Simulation summary

Formula	Symmetry	Method	Energy of mixing from Hg2Cd3S3Te2 and Hg2Zn3S3Te2 in the R3m structure [meV/atom]
Hg4Zn5CdS6Te4	Cm	PBEsol	-2.046